1. titanium(III) nitride (TiN), biaxially strained by +1% in the (110) plane: DFT (PBE) near-Fermi-level density of states (DOS, window half-width ≈ 0.2 eV) 0.436 states/eV per atom, average Fermi velocity 6.860 10⁵ m/s, strain-induced change in total energy 3.251 meV per atom, average in-plane stress (tensile positive) 5.574 GPa
2. zinc-blende beryllium monosulfide, +0.75% axial strain in the [001] direction: MACE-MPA-0 (machine-learned potential) mean atomic volume 14.4 Å³ per atom